First-principles data

bare GaN(10-10), Si atom (bonded to 3 C and Cl) of intact adsorbed SiMe3Cl, coverage 1.01 per nm² / r2SCAN+rVV10 (remark: at best metastable, as a reacted form is lower) / shortest Si–C bond 1.85 angstrom / distance from Si to its farthest bonded C neighbor 1.86 angstrom / Si-Cl bond distance 2.16 angstrom / height above the topmost non-hydrogen atom of the adsorbate-free surface 3.6 angstrom
bare NiSi(010), in the setting Pnma, whose b is the shortest axis, Si atom (in C3H9Si; bonded to 3 C, and to Si of the surface) of reacted SiMe3(NHSiMe3) (split into C3H9Si (on Si) and C3H10NSi (on Si)), coverage 0.44 per nm² / r2SCAN+rVV10 (remark: the thin slab distorts; the surface is metastable, as it has a lower form; other products may be lower) / shortest Si–C bond 1.87 angstrom / distance from Si to its farthest bonded C neighbor 1.88 angstrom / adsorbate–surface Si–Si bond length 2.37 angstrom / height above the topmost non-hydrogen atom of the adsorbate-free surface 2.5 angstrom